| Formula | Space group | Method | ΔE$_{mix}$ vs. P$\bar{3}$m1 In$_{2}$Te and P$\bar{3}$m1 Tl$_{2}$Te [meV/atom] |
|---|---|---|---|
| Tl$_{5}$In$_{3}$Te$_{4}$ | P3m1, No. 156 | DFT-PBEsol | 4.855 |